Calculated properties

Calculations on ScTaNb2Mn2 in Imm2 (at 15 GPa) with GGA-PBEsol yield a density of electronic states g(E) within roughly 0.2 eV on either side of the Fermi level of 0.703 states/eV per atom.
With GGA-PBE, we obtain for V2HfSi in Fm-3m (+3% uniaxial strain along [001]) (remark: doubtful) a density of electronic states g(E) within roughly 0.2 eV on either side of the Fermi level of 0.977 states/eV per atom and an average Fermi velocity of 1.905 10⁵ m/s.
Calculations on alpha-cristobalite SiO2 (+0.75% shear strain between [110] and [001]) with r2SCANh yield a computed Eg of 7.15 eV. In experiments on unstrained SiO2 (quartz, P3121), the band gap is 9.0 eV (approximate).
Calculations on ZrGeSiO6 in P2 with GLLB-SC (remark: doubtful) yield a hole eff. mass (directional harmonic avg.) of 3.371 m_e.